Computed values

| Crystal | Space group | System | Functional | Remark | Result |
|---|---|---|---|---|---|
| Ca8Y | I4/mmm | - | DFT (r2SCAN) | - | ρ_calc 1.81 g/cc; decomposition energy (negative if stable) 55 meV atom⁻¹; crystal binding energy relative to isolated atoms 2.26 eV/atom; DOS at the Fermi level 1.08 per eV per atom |
| Zr2Cu2Be15 | R-3m | - | DFT (r2SCAN) | - | bulk modulus K 135 GPa |
| ScZr | P-6m2 | - | the RPA on the bulk modulus (on r²SCAN's orbitals) | - | bulk modulus in the random-phase approximation 77.5 GPa |
| Nd3Au3Bi4 | I-43d | - | DFT (r2SCAN) | 4f moments left out | magnetic moment per atom 0.00 μB per atom |
| Al2VO5 | Pnnm | - | r²SCAN+U | - | enthalpy of formation -2.95 eV/atom |
| KAgNi2F6 | P4/mmm | - | r²SCAN+U | - | average volume per atom 12.6 Å³ per atom |
| CsVN2 (331) | Fd-3m | - | DFT (r2SCAN) | may be polar | surface energy σ 1.29 J m⁻² |
| NaNiSn | Pnma | - | DFT (r2SCAN) | - | average volume per atom 19.3 Å³ per atom |
| LiSrB3S6 | Cc | - | derived from diffusion Monte Carlo on cohesion (with LDA's fixed nodes) and from the RPA on formation and cohesion (on r²SCAN's orbitals) | - | cohesive-energy deficit in the random-phase approximation (RPA) 0.28 eV/atom |
| HfCuSi (210) | Pnma | - | DFT (r2SCAN) | - | surface energy σ 1.83 J m⁻² |
| Sc2PbS | R3m | - | rev-vdW-DF2 | - | magnetic moment per atom 0.00 μB per atom |
| CaSeO4 | I41/a | (001) surface | r²SCAN+rVV10 | - | VBM depth below vacuum 7.93 eV |